Calculated properties

compound & space group & system & expt. & theory & remark & formation energy per atom [eV per atom] \\
\hline
MnSeF & P3m1 & - & - & r2SCAN & doubtful: it includes the strain energy of another functional's geometry & -1.6 \\
Ni2MnFe & C2 & - & - & r2SCAN & doubtful & -0.1 \\
Rh2Ni & P-3m1 & - & - & MACE-MPA-0 (machine-learned potential) & - & 0.0 \\
wurtzite-derived BeSiN2 & - & - & - & PBEsol & - & -1.4 \\
Mg3Y3Ir2Au & P-62m & - & - & PET-MAD-S 1.6 (machine-learned potential) & - & -0.7 \\
hexagonal WO3 & P6/mmm & - & WO3 (P21/c): formation enthalpy -201.45 kcal/mol, or -2.1839 eV/atom (298 K, yellow form) & SCAN+rVV10 & - & -2.3 \\
Pb3S2I2 & C2/m & - & - & PBEsol & - & -0.7 \\
NaAgCdSe2 & P3m1 & - & - & PBEsol & - & -0.6 \\
Sr8RuIrO12 & R-3 & - & - & r2SCAN & - & -2.6 \\
In2Ga4Te3S3 & Cm & isolated sheet, 1 layer & - & vdW-DF-cx & doubtful: it includes the strain energy of another functional's geometry & -0.4 \\
Ga7P3As2Sb2 & Cm & - & - & r2SCAN & - & -0.4 \\
Lu2AuCu & Pmc21 & - & - & r2SCAN & - & -0.6 \\
Hf4C3 & R-3m & - & - & MACE-MPA-0 (machine-learned potential) & - & -0.9 \\
Mg6S5Se & C2/m & - & - & SCAN+rVV10 & - & -1.7 \\
Li3UO4 & I4/mmm & - & - & MACE-MPA-0 (machine-learned potential) & - & -2.7 \\
Mg8Si3GeO16 & Pm & - & - & OFR2 & doubtful: it includes the strain energy of another functional's geometry & -2.7 \\
Na2PdNiO4 & P2/m & - & - & AM05 & doubtful: it includes the strain energy of another functional's geometry & -1.0 \\
Sc2Ge3S3Te3 & R3m & - & - & SOGGA & doubtful: it includes the strain energy of another functional's geometry & -0.7 \\
MgRh2 & Fd-3m & - & - & HSE06 & - & -0.3 \\
SrCuGe & P63/mmc & - & - & PBEsol & - & -0.4 \\
Ti2NbNi3Cu3Al3 & Imm2 & - & - & HSE06 & - & -0.4 \\
ordered InTe0.25S0.75 & Pm & - & - & PBEsol & - & -0.4 \\
La4Y2Sb3P & Amm2 & - & - & PET-OMAD-S (machine-learned potential) & - & -1.1 \\
Y5AgS4 & C2/m & - & - & r2SCAN & - & -1.9 \\